Computed values

1. loss of hydrogen to the surface, cyclo[CCHCHCHCHCH]* → cyclo[CCCHCHCHCH]* + H*, on Ru/Si-terminated CsCl-type RuSi(110): rev-vdW-DF2 (remark: this method missed its lab check) activation barrier relative to the adsorbed reactant 0.93 eV
2. H/Si(100)-(2×1) (1 ML, one H per dimer atom), surface Si atom (bonded to H and 2 Si, and to O of the adsorbate; 0.1 Å above the adsorbate-free surface's top heavy atom) beside reacted CO2 (inserted into a surface Si-Si bond), adsorbed at a surface density of 0.85 × 10¹⁴ per cm²: r2SCAN on r2SCAN+rVV10 geometries (remark: other products may be lower) atoms-in-molecules (AIM) charge on Si in the ground state 1.43 e, Bader charge on Si in the core-hole state, including the charge of the hole 0.46 e
3. gas-phase reaction HCOOH → CO2 + H2: transition-state theory on CCSD(T)//PBE0-D3(BJ) with Lindemann falloff (remark: the same calculation in ωB97M-V missed its lab check on main-group rates) log10(k/s⁻¹) at 300 °C and 100 Pa N2 -14.2
4. α-cristobalite SiO2(101) with 4.9 single Si-OH groups per nm², reaction O-H* + Hf(MeCp)2Me(OMe) → O-Hf(MeCp)2(OMe)* + CH4 (first ligand exchange), 1.63 nm² slab cell: r2SCAN+rVV10 q_Bader of the reacting O atom at the TS -1.54 e, q_Bader of the reacting H atom at the TS 0.45 e, q_Bader of the reacting Hf atom at the TS 2.31 e, q_Bader of the reacting C atom at the TS -0.53 e
5. amorphous indium-zinc oxide (5:1 In:Zn), In atom (bonded to 6 O; 3.84 Å from the defect) at an O vacancy (charge 0; the missing O was bonded to 4 In; nearest metals In at 2.1 Å, In at 2.2 Å, In at 2.6 Å, In at 2.7 Å and Zn at 3.3 Å): HSE06 on r2SCAN geometries (remark: such values missed their lab check, which had only other elements; a learned potential made the glass; the structure isn't a minimum in HSE06) ¹¹⁵In quadrupolar coupling constant C_Q 200 MHz
6. chromium–tungsten neutral-atom pair in isolation, lowest electronic state found, head-on collision, vs. center-of-mass energy: scalar-relativistic LDA (remark: not checked against measurements) internuclear separation at closest approach for E = 300 eV 0.833 angstrom, internuclear separation at closest approach for E = 1000 eV 0.629 angstrom, internuclear separation at closest approach for E = 3000 eV 0.4537 angstrom
7. monoclinic HfO2 (P21/c), in-plane lattice fixed to the polar phase's (101) plane at -3% biaxial strain, most stable orientation of this phase: r2SCAN+rVV10 (remark: the monoclinic phase is strongly distorted) mean net Bader charge of Hf 2.73 e, mean net Bader charge of O -1.36 e
8. amorphous Si2N2O with NH2, OH and NH surface densities of 1.7, 3.4 and 3.4 nm⁻², respectively, etch step (*NH)2(*O)SiF + HF(g) + NH3(g) → (*NH)(*O)SiF2 + *NH2 + NH3(g) (HF breaking the Si-N back bond, with NH3 as the proton's relay), Si–F = 1.59 Å, Si–O = 1.64 Å and Si–N = 1.69/1.71 Å at the reacting Si before scission of its 1.71 Å bond, 1.18 nm² supercell: transition-state theory on RPBE//r2SCAN+rVV10 (remark: r2SCAN+rVV10 missed its lab check on barriers; its edge-sharing tetrahedra may be unusually reactive; one patch of a glass that a learned potential made; one site of one small amorphous model; the surface is metastable, as it has a lower form) log10(k/s⁻¹) for barrier crossing from the adsorbed state at 25 °C 0.3, log10(k/s⁻¹) for barrier crossing from the adsorbed state at 250 °C 5.0, log10(k/s⁻¹) for barrier crossing from the adsorbed state at 600 °C 7.5
9. h-boron nitride, Y_B: G0W0 from r2SCAN + r2SCAN+rVV10 relaxation energies (remark: may be too deep; less sure for a partly filled d or f shell; the host's gap may be too narrow; not converged with the cell's size; not checked against measurements) acceptor level (0/-) above E_v 5.60 eV
10. amorphous InGaZnO4 (cooled at 3 K/ps), O atom (neighbours Ga at 1.88 Å (which has 4 O), Ga at 1.89 Å (3 O), Ga at 1.92 Å (4 O); 3.01 Å from the defect) at an O vacancy (charge 0; the missing O was bonded to 1 In and 2 Ga; nearest metals Ga at 1.7 Å, In at 1.9 Å, Ga at 2.4 Å, In at 3.3 Å and Ga at 3.4 Å): r2SCAN with a full core hole (remark: such values missed their lab check; a learned potential made the glass) shift in the O K-edge absorption threshold with respect to the same atom without the defect -0.36 eV, O K-edge absorption centroid shift relative to the same atom without the defect 0.39 eV
11. an isolated pair of neutral Be and Sn atoms, lowest electronic state found, head-on collision, by centre-of-mass energy: scalar-relativistic r2SCAN (remark: not checked against measurements) internuclear separation at closest approach for E = 1000 eV 0.3686 angstrom, internuclear separation at closest approach for E = 3000 eV 0.2299 angstrom
12. reaction CHCl2Br(g) + e⁻ → CHClBr⁺(g) + Cl(g) + 2e⁻: r2SCAN-D4//ωB97X-D3(BJ) thermochemical onset at 0 K 11.22 eV